Calculated properties

When polar o-ZrO2 co-doped on the cation sublattice with Y (6.25%) and W (3.12%) (stress-free, one quasi-random Zr29Y2WO64 cell, uniform polarization reversal with oxygen crossing the cation planes, through Pbcm) is calculated with HSE06 on r²SCAN+rVV10 geometries (remark: not checked against measurements), the transition-state energy for polarization switching, relative to the initial polar state is 162.5 meV per formula unit.
When Ca on Ga's site next to P on N's site in wurtzite GaN (P63mc) (net spin 1 μB at charge 0 and 0 μB at charge -1) is calculated with HSE06 (remark: the pair isn't bound at some charges; such values missed their lab check), the E_rel (q = 0, from the q = -1 geometry) is 0.51 eV, the HR factor, q = 0, starting at the q = -1 geometry is 16, the effective mode energy in charge state 0, one-dimensional 0/-1 configuration coordinate is 26 meV, the E_rel (q = -1, from the q = 0 geometry) is 0.57 eV, the HR factor, q = -1, starting at the q = 0 geometry is 18 and the effective mode energy in charge state -1, one-dimensional 0/-1 configuration coordinate is 27 meV.